At the r2SCAN on HSE06 geometries level, Rh incorporated on the Ga sublattice in GaN (charge 0, spin 1, about C3v symmetry, nucleus: Ga with 4 N at 1.92 to 1.95 Å, 3.22 Å from the atom with the most spin, mean of 6 alike) shows a quadrupole coupling eQVzz/h of ⁶⁹Ga of -5.75 MHz and a net spin on the atom (in its Voronoi cell) of 0.010 electrons. According to PBEsol on HSE06 geometries, the Li-Sn pair (Li_Ga–Sn_Ga) in monoclinic Ga2O3 (charge +1, spin 1, on the Ga site with 4 O at a mean 1.84 Å and the Ga site with 6 O at a mean 2.00 Å, about Cs symmetry, nucleus: Ga with 4 O at 1.81 to 1.89 Å, 1.89 Å from the atom with the most spin, mean of 2 alike) (remark: the sign means little, as η is near 1) has a quadrupole coupling eQVzz/h of ⁶⁹Ga of 17.4 MHz. According to DD-PBE0 on HSE06 geometries, the F-Ga pair (F_O–Ga_Hf) in HfO4Zr [Pc] (polar orthorhombic phase, Hf and Zr in alternate (001) planes, charge +1, spin 1/2, on the O site with 2 Hf and 1 Zr at a mean 2.11 Å, about C1 symmetry, nucleus: Ga with 5 O at 1.89 to 2.05 Å, part of the defect, 2.02 Å from the atom with the most spin) (remark: a lower, rearranged state exists) has a quadrupole coupling eQVzz/h of ⁶⁹Ga of -15.6 MHz and a net spin on the atom (in its Voronoi cell) of -0.009 electrons.